Calculated properties

At the HSE06 on r²SCAN geometries level, an O atom (bonded to 2 In and 1 Ga; 2.77 Å from the defect) at an O vacancy holding one H (charge +1; as H on metal; the missing O was bonded to 3 In; nearest metals In at 2.0 Å, In at 2.1 Å, In at 2.3 Å, Zn at 3.1 Å and In at 3.1 Å) in amorphous form of InGaZnO4 (remark: such values missed their lab check; a learned potential made the glass) shows a quadrupole coupling C_Q of ¹⁷O of 5.12 MHz.
At the r²SCAN level, an O atom (bonded to 4 Zn; 3.35 Å from the defect) at an O vacancy holding one H (charge +1; as H on metal; the missing O was bonded to 1 In, 1 Ga and 2 Zn; nearest metals Zn at 1.9 Å, Zn at 2.0 Å, Ga at 2.9 Å, Ga at 3.0 Å and In at 3.7 Å) in amorphous indium gallium zinc oxide with an atomic ratio of In:Ga:Zn = 4:2:3 (remark: such values missed their lab check; a learned potential made the glass; includes a lasting rearrangement of the glass) shows a quadrupole coupling C_Q of ¹⁷O of -1.43 MHz and a field-gradient asymmetry η of 0.43.
At the r²SCAN level, an O atom (bonded to 2 In and 2 Ga; to 2 In and 1 Ga without the defect; 3.05 Å from the defect) at an O vacancy holding two H (charge +2; as one H on metal and a hydroxyl; the missing O was bonded to 2 In, 1 Ga and 1 Zn; nearest metals Zn at 2.0 Å, Ga at 2.1 Å, In at 2.5 Å, In at 2.9 Å and Ga at 3.2 Å) in amorphous indium gallium zinc oxide with an atomic ratio of In:Ga:Zn = 1:2:1 (remark: such values missed their lab check; a learned potential made the glass) shows a quadrupole coupling C_Q of ¹⁷O of -3.46 MHz and a field-gradient asymmetry η of 0.23.
According to LAK on r²SCAN geometries, an O atom (bonded to 2 In and 2 Zn; 3.45 Å from the defect) at an O vacancy holding two H (charge +2; as one H on metal and a hydroxyl; the missing O was bonded to 1 In, 1 Ga and 2 Zn; nearest metals In at 2.0 Å, Zn at 2.2 Å, Zn at 2.4 Å, Ga at 2.6 Å and Zn at 3.5 Å) in amorphous In-Ga-Zn oxide (In:Ga:Zn = 1:1:2) (remark: such values missed their lab check; a learned potential made the glass; includes a lasting rearrangement of the glass) has a quadrupole coupling C_Q of ¹⁷O of 3.84 MHz.